First-principles data

formula  case  functional  remark  result
(111) slab in vacuum with 3 cation layers cleaved from bulk cubic ZrO2 (space group P-43m)  adsorbates: none, symmetry: constrained  r²SCAN+rVV10  not checked against measurements; keeps its phase only while its symmetry is held  mean bond length of O bound to 3 cations (at the face with the lower vacuum level) 2.23 Å; mean Bader charge of O bound to 3 cations (at the face with the lower vacuum level) -1.34 e; mean bond length of O bound to 4 cations (at the face with the lower vacuum level) 2.20 Å; mean Bader charge of O bound to 4 cations (at the face with the lower vacuum level) -1.35 e
vacuum-separated Hf0.5Zr0.5O2 (101) slab containing 8 cation planes and constructed from the non-centrosymmetric orthorhombic structure (space group Pca2_1)  polar axis along c, alternating Hf and Zr planes, 2 H2O adsorbed per 37 Å² surface cell on each side  r²SCAN+rVV10  not checked against measurements; it may have no barrier to the lower form; only metastable  mean bond length of O bound to 3 cations (at the polarization's positive face) 2.12 Å; mean Bader charge of O bound to 3 cations (at the polarization's positive face) -1.31 e; mean bond length of OH bound to 1 cation (at the polarization's positive face) 2.05 Å; mean Bader charge of OH bound to 1 cation (at the polarization's positive face) -0.70 e; mean bond length of OH bound to 2 cations (at the polarization's positive face) 2.20 Å; mean Bader charge of OH bound to 2 cations (at the polarization's positive face) -0.71 e
a free-standing (0001) film of 5 cation layers cut from wurtzite (P63mc) ZnO  bare, faces named by its polarization as cut  r²SCAN+rVV10  not checked against measurements; the film left that phase as it relaxed, and what it became depends on the search  mean bond length of O bound to 3 cations (at the polarization's negative face) 1.87 Å; mean Bader charge of O bound to 3 cations (at the polarization's negative face) -1.26 e
vacuum-separated HfO2 (111) slab containing 2 cation planes and constructed from the non-centrosymmetric orthorhombic structure (space group Pca2_1)  pristine surfaces, polar along [001], lateral lattice parameters relaxed, initial cell areas, faces identified by the initial polarization  r²SCAN+rVV10  not checked against measurements; the film left that phase as it relaxed, and what it became depends on the search  mean bond length of O bound to 3 cations (at the polarization's positive face) 2.11 Å; mean Bader charge of O bound to 3 cations (at the polarization's positive face) -1.31 e; mean bond length of O bound to 4 cations (at the polarization's positive face) 2.16 Å; mean Bader charge of O bound to 4 cations (at the polarization's positive face) -1.34 e